DFT results

the reactant complex of the gas-phase ligand exchange Sn(N(CH3)2)4 + Al(CH3)3 → Sn(N(CH3)2)3(CH3) + Al(N(CH3)2)(CH3)2 (singlet) was studied in ωB97X-D3(BJ), where its Al-N distance (bond that the reaction forms) equals 2.02 Å and its Al-N Mayer bond order (bond that the reaction forms) equals 0.45.